Simulation summary

rev-vdW-DF2 on r2SCAN+rVV10 geometries run on amorphous SiO2, one CH4 molecule, at one cell's lowest site, centred 3.51 Å from the nearest atom of the undisturbed glass, closest contact H to O 2.87 Å (remark: not checked against measurements; a learned potential made the glass) finished: binding energy of the dissolved species in the host (free gas as zero, negative if bound) = -0.39 eV